First-principles data

AuAsTe (space group Cm, monoclinic) was studied in r2SCAN+rVV10, where its electron occupation of the 5d subshell per gold atom equals 9.5, its gold 5d band centre (filled states only, Fermi level at zero) equals -4.84 eV, its electron occupation of the 4s subshell per arsenic atom equals 1.8, its arsenic 4s band centre (filled states only, Fermi level at zero) equals -10.81 eV, its electron occupation of the 4p subshell per arsenic atom equals 3.4 and its arsenic 4p band centre (filled states only, Fermi level at zero) equals -3.40 eV. Within r²SCAN, Na2PtH8 (space group C2/m) is found to have an electron occupation of the 5d subshell per platinum atom of 8.8, a centre of gravity of the occupied Pt 5d states with respect to the top of the valence band of -2.03 eV, an electron occupation of the 1s subshell per hydrogen atom of 1.2 and a centre of gravity of the occupied H 1s states with respect to the top of the valence band of -2.33 eV.